Simulation summary

Formula	Space group	System	Functional	Result
W2Mo2S5Te3	P3m1	-2.4% uniaxial strain along [11-20]	r2SCAN+D3(BJ)	mean strain normal to the load axis 0.432 %
Sn5Si4C3	Pm	on the lattice of Ge5Si4C3	HSE06 hybrid DFT	theoretical energy gap 0.00 eV